First-principles data

Calculations on an O atom (neighbours Ga at 1.89 Å (which has 5 O), Ga at 2.05 Å (5 O), Ga at 2.07 Å (4 O), Ga at 2.16 Å (5 O); 3.45 Å from the defect) at an O vacancy (charge +2; the missing O was bonded to 3 Ga; nearest metals Ga at 2.4 Å, Ga at 2.5 Å, Ga at 2.6 Å, Ga at 3.5 Å and Ga at 3.5 Å) in a-Ga₂O₃ (1 eV broadening, energies calibrated against the measured ZnO peak) with LAK with a full core hole on r2SCAN geometries (remark: such values missed their lab check; a learned potential made the glass; includes a lasting rearrangement of the glass) yield an onset of the O K-edge absorption (where the cross-section reaches 0.25 Mb) of 532.10 eV, a centroid of the O K-edge absorption (over 528 to 548 eV) of 538.91 eV, a peak energy of the O K-edge absorption (1st of 3 peaks) of 534.1 eV, a peak energy of the O K-edge absorption (2nd of 3 peaks) of 537.1 eV and a peak energy of the O K-edge absorption (3rd of 3 peaks) of 541.0 eV.

With LAK with a full core hole on r2SCAN geometries, we obtain for an O atom (neighbours Ga at 1.87 Å (which has 4 O), Ga at 1.88 Å (4 O), In at 2.20 Å (6 O)) in InGaZnO₄ (amorphous, quench rate = 270 K/ps) (pristine structure from quench run 2, 1 eV line broadening, absolute energy scale set by the measured peak of ZnO) (remark: such values missed their lab check; a learned potential made the glass) an onset of the O K-edge absorption (where the cross-section reaches 0.25 Mb) of 532.44 eV, a centroid of the O K-edge absorption (over 528 to 548 eV) of 538.35 eV, a peak energy of the O K-edge absorption (1st of 3 peaks) of 534.6 eV, a peak energy of the O K-edge absorption (2nd of 3 peaks) of 538.2 eV and a peak energy of the O K-edge absorption (3rd of 3 peaks) of 547.2 eV.

With r2SCAN with half a core hole, we obtain for an O atom (neighbours In at 2.14 Å (which has 6 O), In at 2.17 Å (6 O), In at 2.20 Å (6 O)) in amorphous indium gallium zinc oxide with an atomic ratio of In:Ga:Zn = 10:1:1 (pristine structure from quench run 1, 1 eV line broadening, absolute energy scale set by the measured peak of ZnO) (remark: such values missed their lab check; a learned potential made the glass) an onset of the O K-edge absorption (where the cross-section reaches 0.25 Mb) of 531.40 eV, a centroid of the O K-edge absorption (over 528 to 548 eV) of 537.94 eV, a peak energy of the O K-edge absorption (1st of 3 peaks) of 533.2 eV, a peak energy of the O K-edge absorption (2nd of 3 peaks) of 537.6 eV and a peak energy of the O K-edge absorption (3rd of 3 peaks) of 545.6 eV.

With r2SCAN with a full core hole, we obtain for a random O atom in amorphous indium gallium zinc oxide with an atomic ratio of In:Ga:Zn = 3:1:1 (defect-free) (remark: such values missed their lab check; a learned potential made the glass) an onset of the O K-edge absorption (where the cross-section reaches 0.25 Mb, with 1 eV broadening, calibrated to ZnO's measured peak, mean over the 5 sites where it's bonded to 3 In) of 531.10 eV, an onset of the O K-edge absorption (where the cross-section reaches 0.25 Mb, with 1 eV broadening, calibrated to ZnO's measured peak, mean over the 7 sites where it's bonded to 3 In and 1 Ga) of 531.97 eV, an onset of the O K-edge absorption (where the cross-section reaches 0.25 Mb, with 1 eV broadening, calibrated to ZnO's measured peak, mean over the 4 sites where it's bonded to 4 In) of 531.64 eV, a centroid of the O K-edge absorption (over 528 to 548 eV, with 1 eV broadening, calibrated to ZnO's measured peak, mean over 32 sites) of 538.39 eV, a centroid of the O K-edge absorption (over 528 to 548 eV, with 1 eV broadening, calibrated to ZnO's measured peak, lowest of 32 sites) of 537.89 eV and a centroid of the O K-edge absorption (over 528 to 548 eV, with 1 eV broadening, calibrated to ZnO's measured peak, highest of 32 sites) of 538.85 eV.

Calculations on an O atom (of a hydroxyl; neighbours Ga at 1.88 Å (which has 4 O), Ga at 2.12 Å (5 O), In at 2.39 Å (6 O); H at 0.999 Å; 1.0 Å from the defect) at interstitial H (charge +1; as a hydroxyl; nearest metals Ga at 2.3 Å, Ga at 2.3 Å, Ga at 2.5 Å, Ga at 2.9 Å and In at 3.2 Å) in non-crystalline In-Ga oxide of metal composition In:Ga = 1:1 (1 eV broadening, energies calibrated against the measured ZnO peak) with LAK with a full core hole on r2SCAN geometries (remark: such values missed their lab check; a learned potential made the glass) yield an onset of the O K-edge absorption (where the cross-section reaches 0.25 Mb) of 533.91 eV, a centroid of the O K-edge absorption (over 528 to 548 eV) of 539.81 eV, a peak energy of the O K-edge absorption (1st of 3 peaks) of 535.5 eV, a peak energy of the O K-edge absorption (2nd of 3 peaks) of 538.0 eV and a peak energy of the O K-edge absorption (3rd of 3 peaks) of 540.1 eV.

Calculations on an O atom (neighbours Zn at 1.99 Å (which has 4 O), Zn at 2.05 Å (4 O), In at 2.12 Å (5 O), In at 2.20 Å (6 O)) in amorphous indium gallium zinc oxide with an atomic ratio of In:Ga:Zn = 5:1:6 (pristine structure from quench run 1, 1 eV line broadening, absolute energy scale set by the measured peak of ZnO) with r2SCAN with half a core hole (remark: such values missed their lab check; a learned potential made the glass) yield an onset of the O K-edge absorption (where the cross-section reaches 0.25 Mb) of 531.76 eV, a centroid of the O K-edge absorption (over 528 to 548 eV) of 538.60 eV, a peak energy of the O K-edge absorption (1st of 3 peaks) of 534.4 eV, a peak energy of the O K-edge absorption (2nd of 3 peaks) of 538.4 eV and a peak energy of the O K-edge absorption (3rd of 3 peaks) of 541.1 eV.

With r2SCAN with half a core hole, we obtain for the O atom (of those within 4 Å) whose 1s level changes most at an O vacancy (charge +2) in amorphous indium gallium zinc oxide with an atomic ratio of In:Ga:Zn = 1:3:2 (remark: such values missed their lab check; a learned potential made the glass; some sites include a lasting rearrangement of the glass) an onset of the O K-edge absorption (where the cross-section reaches 0.25 Mb, with 1 eV broadening, calibrated to ZnO's measured peak, mean over the 3 sites where it's bonded to 1 In, 2 Ga and 1 Zn) of 532.37 eV, a centroid of the O K-edge absorption (over 528 to 548 eV, with 1 eV broadening, calibrated to ZnO's measured peak, mean over 16 sites) of 538.88 eV, a centroid of the O K-edge absorption (over 528 to 548 eV, with 1 eV broadening, calibrated to ZnO's measured peak, lowest of 16 sites) of 538.44 eV, a centroid of the O K-edge absorption (over 528 to 548 eV, with 1 eV broadening, calibrated to ZnO's measured peak, highest of 16 sites) of 539.35 eV, a scatter (1σ) of the centroid of the O K-edge absorption (over 16 sites) of 0.27 eV and a centroid of the O K-edge absorption (over 528 to 548 eV, with 1 eV broadening, calibrated to ZnO's measured peak, mean over the 5 sites where it's bonded to 2 Ga and 1 Zn) of 538.90 eV.

Calculations on an O atom (neighbours Ga at 1.84 Å (which has 4 O), In at 2.08 Å (5 O), In at 2.13 Å (5 O); 2.16 Å from the defect) at an O vacancy (charge +2; the missing O was bonded to 4 In; nearest metals In at 2.3 Å, In at 2.3 Å, In at 2.5 Å, In at 3.0 Å and In at 3.2 Å) in amorphous In-Ga oxide (In:Ga = 3:1) (1 eV broadening, energy scale calibrated to ZnO's measured peak) with r2SCAN with a full core hole (remark: such values missed their lab check; a learned potential made the glass; includes a lasting rearrangement of the glass) yield an onset of the O K-edge absorption (where the cross-section reaches 0.25 Mb) of 531.92 eV, a centroid of the O K-edge absorption (over 528 to 548 eV) of 538.23 eV and a peak energy of the O K-edge absorption (the only peak) of 536.4 eV.

Calculations on an O atom (neighbours In at 2.16 Å (which has 5 O), In at 2.17 Å (6 O), In at 2.20 Å (6 O), In at 2.26 Å (6 O)) in amorphous indium gallium zinc oxide with an atomic ratio of In:Ga:Zn = 4:2:3 (pristine structure from quench run 2, 1 eV line broadening, absolute energy scale set by the measured peak of ZnO) with LAK with a full core hole on r2SCAN geometries (remark: such values missed their lab check; a learned potential made the glass) yield an onset of the O K-edge absorption (where the cross-section reaches 0.25 Mb) of 531.52 eV, a centroid of the O K-edge absorption (over 528 to 548 eV) of 538.38 eV, a peak energy of the O K-edge absorption (1st of 2 peaks) of 533.5 eV and a peak energy of the O K-edge absorption (2nd of 2 peaks) of 538.7 eV.

Calculations on an O atom (neighbours In at 2.10 Å (which has 5 O), In at 2.12 Å (5 O), In at 2.12 Å (5 O), In at 2.52 Å (6 O); 2.74 Å from the defect) at an O vacancy (charge +2; the missing O was bonded to 3 In and 1 Zn; nearest metals In at 2.3 Å, In at 2.4 Å, In at 2.4 Å, Zn at 2.7 Å and Ga at 3.6 Å) in amorphous In-Ga-Zn oxide (In:Ga:Zn = 4:1:1) (1 eV broadening, energy scale calibrated to ZnO's measured peak) with r2SCAN with half a core hole (remark: such values missed their lab check; a learned potential made the glass; includes a lasting rearrangement of the glass) yield an onset of the O K-edge absorption (where the cross-section reaches 0.25 Mb) of 530.82 eV, a centroid of the O K-edge absorption (over 528 to 548 eV) of 538.28 eV, a peak energy of the O K-edge absorption (1st of 3 peaks) of 533.2 eV, a peak energy of the O K-edge absorption (2nd of 3 peaks) of 538.4 eV and a peak energy of the O K-edge absorption (3rd of 3 peaks) of 542.1 eV.

With r2SCAN with a full core hole, we obtain for an O atom (neighbours Ga at 1.89 Å (which has 4 O), Ga at 1.91 Å (5 O), Zn at 2.14 Å (4 O), In at 2.29 Å (6 O)) in amorphous In-Ga-Zn oxide (In:Ga:Zn = 1:2:1) (defect-free, quenched sample 3, 1 eV broadening, energy scale calibrated to ZnO's measured peak) (remark: such values missed their lab check; a learned potential made the glass) an onset of the O K-edge absorption (where the cross-section reaches 0.25 Mb) of 532.83 eV, a centroid of the O K-edge absorption (over 528 to 548 eV) of 538.70 eV, a peak energy of the O K-edge absorption (1st of 4 peaks) of 534.8 eV, a peak energy of the O K-edge absorption (2nd of 4 peaks) of 538.7 eV, a peak energy of the O K-edge absorption (3rd of 4 peaks) of 540.7 eV and a peak energy of the O K-edge absorption (4th of 4 peaks) of 544.1 eV.

With LAK with a full core hole on r2SCAN geometries, we obtain for an O atom (neighbours In at 2.06 Å (which has 5 O), In at 2.15 Å (6 O), In at 2.17 Å (5 O)) in a-In₂O₃ (pristine structure from quench run 4, 1 eV line broadening, absolute energy scale set by the measured peak of ZnO) (remark: such values missed their lab check; a learned potential made the glass) an onset of the O K-edge absorption (where the cross-section reaches 0.25 Mb) of 530.63 eV, a centroid of the O K-edge absorption (over 528 to 548 eV) of 538.34 eV, a peak energy of the O K-edge absorption (1st of 3 peaks) of 532.7 eV, a peak energy of the O K-edge absorption (2nd of 3 peaks) of 536.8 eV and a peak energy of the O K-edge absorption (3rd of 3 peaks) of 541.8 eV.

With r2SCAN with half a core hole, we obtain for an O atom (neighbours Zn at 2.01 Å (which has 4 O), Zn at 2.08 Å (5 O), Zn at 2.11 Å (4 O), In at 2.23 Å (6 O)) in amorphous indium gallium zinc oxide with an atomic ratio of In:Ga:Zn = 1:3:6 (pristine structure from quench run 2, 1 eV line broadening, absolute energy scale set by the measured peak of ZnO) (remark: such values missed their lab check; a learned potential made the glass) an onset of the O K-edge absorption (where the cross-section reaches 0.25 Mb) of 531.27 eV, a centroid of the O K-edge absorption (over 528 to 548 eV) of 538.74 eV, a peak energy of the O K-edge absorption (1st of 2 peaks) of 533.9 eV and a peak energy of the O K-edge absorption (2nd of 2 peaks) of 542.4 eV.

With LAK with a full core hole on r2SCAN geometries, we obtain for an O atom (neighbours Zn at 1.98 Å (which has 4 O), In at 2.06 Å (5 O), In at 2.09 Å (6 O)) in amorphous indium gallium zinc oxide with an atomic ratio of In:Ga:Zn = 2:1:1 (pristine structure from quench run 2, 1 eV line broadening, absolute energy scale set by the measured peak of ZnO) (remark: such values missed their lab check; a learned potential made the glass) an onset of the O K-edge absorption (where the cross-section reaches 0.25 Mb) of 531.37 eV, a centroid of the O K-edge absorption (over 528 to 548 eV) of 538.01 eV, a peak energy of the O K-edge absorption (1st of 2 peaks) of 534.1 eV and a peak energy of the O K-edge absorption (2nd of 2 peaks) of 537.4 eV.

With r2SCAN with half a core hole, we obtain for an O atom (neighbours Ga at 1.84 Å (which has 4 O), Ga at 1.91 Å (3 O), In at 2.16 Å (6 O); 3.09 Å from the defect) at an O vacancy (charge 0; the missing O was bonded to 2 In, 1 Ga and 1 Zn; nearest metals Ga at 1.7 Å, Zn at 1.7 Å, In at 2.5 Å, In at 3.0 Å and Ga at 3.5 Å) in amorphous indium gallium zinc oxide with an atomic ratio of In:Ga:Zn = 5:1:3 (1 eV broadening, energies calibrated against the measured ZnO peak) (remark: such values missed their lab check; a learned potential made the glass) an onset of the O K-edge absorption (where the cross-section reaches 0.25 Mb) of 532.06 eV, a centroid of the O K-edge absorption (over 528 to 548 eV) of 538.86 eV, a peak energy of the O K-edge absorption (1st of 3 peaks) of 536.7 eV, a peak energy of the O K-edge absorption (2nd of 3 peaks) of 538.8 eV and a peak energy of the O K-edge absorption (3rd of 3 peaks) of 545.2 eV.